First-principles data

Formula & Symmetry & Method & Remark & E$_{mix}$ (ref. MgSO$_{4}$ and MgTeO$_{4}$, both F$\bar{4}$3m) [meV per atom] \\
\hline
Mg$_{4}$TeS$_{3}$O$_{16}$ & P$\bar{4}$3m, no. 215 & r2SCAN & doubtful: the cell and its end members may not have kept one structure & 12.83 \\